Simulation summary

Q: What does r2SCAN+rVV10 on rescaled rev-vdW-DF2 geometries give for Rh(111) with one Rh atom 4.3 Å below the surface replaced by B (relaxed B position: off-site) (remark: the same calculation in rev-vdW-DF2 missed its lab check on pure metals; the slab may have a lower magnetic state)?
A: The E_subst for B replacing Rh, with μ(B) = E(BH3, gas) − (3/2)E(H2, gas) and μ(Rh) = E(solid Rh) per atom is 0.26 eV.